gas-phase dissociation Si(iPr)F3⁻ → Si(iPr)F2⁻ + F by ωB97M-V//ωB97X-D3(BJ) (remark: not checked against measurements; the ion is at best metastable; a dipole-bound anion wouldn't show in this basis) → dissociation energy at 0 K 4.36 eV
O-site vacancy in amorphous quaternary In–Ga–Zn–O, In:Ga:Zn = 3:1:1, 168-atom cell, configuration 5 by DD-PBE0 (remark: a learned potential made the glass; not checked against measurements; corrected for the glass's own relaxation) → long-range migration barrier from the lowest-energy site, charge state +2 0.92 eV
α-cristobalite SiO2(101) with 4.9 single silanols per nm², O atom (in C6H17HfN2O; bonded to H and Hf; accepting an H bond from O) of the adsorbed product of the step O-Hf(NEtMe)3* + H2O → O-Hf(NEtMe)2(OH)* + HNEtMe (earlier: Hf(NEtMe)4 binds at O-H and loses NEtMe as HNEtMe), coverage 0.61 per nm² by HSE06 ΔSCF on r²SCAN+rVV10 geometries (remark: not checked against measurements; the product may have lower forms) → O 1s binding energy shift relative to O bonded to 2 H in gas-phase H₂O -2.80 eV
gas-phase reaction Al(OtBu)3 + H2S → Al(OtBu)2(SH) + tBuOH by PBE0-D3(BJ) (remark: not checked against measurements) → ΔH(298 K) of reaction 20.2 kJ mol⁻¹, entropy of reaction at 298 K and 1 bar 42 J/(mol K)
a-In–Ga–Zn–O with cation ratio In:Ga:Zn = 1:1:4, O atom (bonded to 2 In and 2 Zn; 3.45 Å from the defect) at interstitial H (charge +1; as a hydroxyl; nearest metals Ga at 2.4 Å, Zn at 2.6 Å, In at 2.6 Å, Ga at 3.1 Å and Ga at 3.5 Å) by DFT-r2SCAN (remark: not checked against measurements; a learned potential made the glass; without the cell's charged background, about 0.2 eV higher per unit of positive charge; with the core hole its sign may differ) → initial-state O 1s core-level binding energy shift relative to the O average in the defect-free film 0.23 eV, defect-induced initial-state shift in the O 1s binding energy of the same atom 0.12 eV
aqueous [Ru(NO₃)(H₂O)₅]⁺ ion, octahedral, singlet, ligand bound by 1 O; ligand, in any protonation state: nitrate by ωB97M-V/SMD//B3LYP-D4 with no outer waters → intrinsic atomic orbital partial charge on ruthenium 0.93 e, Σq_IAO over the NO₃ ligand -0.76 e, IAO group charge averaged over the water ligands 0.17 e, IAO charge on the most positive H 0.436 e
sublimation of crystalline ZnCl₂ as intact molecules, structure: layered, space group: P42/nmc, formula units per primitive cell: 2 by PBE0-D4//rev-vdW-DF2 (remark: the same calculation in rev-vdW-DF2 missed its lab check on differences between like compounds) → sublimation energy at 0 K without ZPE 148.2 kJ mol⁻¹, sublimation enthalpy ΔH_sub at 298 K 144.7 kJ mol⁻¹, change in D4 dispersion energy on sublimation (static, gas minus crystal) 50.9 kJ mol⁻¹
gas-phase EI fragmentation pathway In(O₂CH)₃ + e⁻ → [In(O₂CH)₂]⁺ + O₂CH + 2e⁻ by ωB97M-V//ωB97X-D3(BJ) (remark: not checked against measurements) → thermochemical threshold at 0 K 11.66 eV
gas-phase reaction GeCl4 + H2S → GeCl3(SH) + HCl by r²SCAN-D4//PBE0-D3(BJ) (remark: not checked against measurements) → ΔH(298 K) of reaction 13.9 kJ mol⁻¹
hexagonal wurtzite AlN containing scandium on 50% of cation sites, arranged as whole columns along [0001], stress-free conditions, Al₂₄Sc₂₄N₄₈ computational cell, concerted polarization reversal of the whole cell via the layered hexagonal geometry by DFT (LDA) (remark: not checked against measurements) → energy difference between the reversed and initial states at fixed dopant positions -0.1 meV per formula unit
oxidation of the silicon model compound SiH(SiH₃)₂–H at the Si–H bond with ClO⁻ in water, microsolvated by 3 additional H2O, c(etchant) = 1 mol/L, oxidation in multiple steps by DLPNO-CCSD(T)/CBS//B3LYP-D4 plus ωB97M-V/SMD solvation (remark: this method missed its lab check) → Δ‡G at 25 °C (greatest increase from the reactants or any preceding local minimum) 92.9 kJ mol⁻¹, log10 of the Eyring rate constant per bond (s⁻¹) at 25 °C and 1 M etchant -3.5
the aqueous cleavage of the Si-N bond of Si(NHSiH3)(OSiH3)(OH)-NHSiH3 (a cluster model of silicon oxynitride) by OH⁻, 3 further explicit waters, etchant at 1 mol/L, associative path by ωB97M-V/C-PCM//B3LYP-D4 (remark: this method missed its lab check) → reactant-complex free energy at 25 °C, referenced to the free reactants -1.7 kJ mol⁻¹, Gibbs energy of activation Δ‡G for TS1 measured from the isolated reactants (formation of the Si-O bond, 25 °C) 35.3 kJ mol⁻¹, free energy of intermediate 1 (adduct) at 25 °C with respect to the separated reactants 0.5 kJ mol⁻¹, ΔG‡(TS2, H transfer) measured from the separated reactants at 25 °C 34.4 kJ mol⁻¹, free energy of intermediate 2 (an adduct) with respect to the isolated reactants at 25 °C 28.7 kJ mol⁻¹, Gibbs free energy change from the separated reactants to the product complex at 25 °C -38.4 kJ mol⁻¹
H₂O₂ adsorbate on a bare silicon (100) substrate, p(2×2) buckled-dimer surface, coverage 0.85 per nm², reacted: split into 2 × OH (on Si), 1 O-O bond opened by ωB97M-V//r²SCAN+rVV10 (remark: the same calculation in r2SCAN+rVV10 missed its lab check; other products may be lower) → reactive adsorption energy E_ads vs. gas-phase adsorbate (more negative = stronger binding) -7.08 eV
splitting of chemisorbed CO₂ into adsorbed CO and an oxygen adatom on Si-terminated TaSi₂(10-12) by r²SCAN+rVV10//rev-vdW-DF2 (remark: the same calculation in rev-vdW-DF2 missed its lab check; the surface itself rearranges) → E_TS − E_IS, with the adsorbed reactant as initial state 0.62 eV
amorphous In-Ga-Zn oxide (In:Ga:Zn = 3:2:1), O atom (bonded to 2 In, 1 Ga and 1 Zn at 1.89 to 2.41 Å), defect-free, quenched sample 2 by r²SCAN with semicore states (remark: such values missed their lab check; a learned potential made the glass) → ¹⁷O quadrupole coupling constant (C_Q) -3.71 MHz
H–Os pair (neutral atoms, isolated), most stable electronic state found, E = 0 for the dissociated atoms by scalar-relativistic Hartree-Fock (remark: not checked against measurements; lacks spin-orbit coupling, which matters here) → interaction energy at a separation of 0.45 Å 181.2 eV, interaction energy at a separation of 0.5 Å 133.0 eV, interaction energy at a separation of 0.6 Å 74.04 eV, interaction energy at a separation of 0.7 Å 42.52 eV, interaction energy at a separation of 0.8 Å 24.75 eV, interaction energy at a separation of 0.9 Å 14.27 eV